Task: estimate the HSE06 ΔSCF result for a Hf atom (bonded to 1 H at 2.06 Å and 7 O at 2.08 to 2.48 Å; bonded to the added H; 4.0 Å into the monoclinic HfO2 from the interface) at interstitial H (charge -1; 4.2 Å into the monoclinic HfO2 from the interface) in a stack of m-phase HfO2(001) on an amorphous SiO2 layer (remark: atoms' shifts narrowly missed their lab check; one small model of the interface; the frozen core made Hf's shifts 21% too large in test molecules).
Answer: Hf 4f BE shift vs. the same atom without the defect -0.17 eV